{"formula": "LiZnGe", "sg": "P-6m2", "xc": "DFT (PBE)", "D_calc [g/cm^3]": 4.83, "energy relative to competing phases [meV per atom]": -10, "cohesive energy of the solid [eV atom⁻¹]": 2.40, "electronic DOS g(EF) [per eV per atom]": 0.17}
{"formula": "mercury zirconium telluride HgZrTe2", "sg": "P63/mmc, No. 194", "xc": "DFT (r2SCAN)", "modulus of elasticity in shear [GPa]": 12, "tensile modulus [GPa]": 29}